DFT results

Compound	Space group	Method	Net magnetic moment [μB/atom]
Cs2S	Fm-3m	DFT-r2SCAN	0.00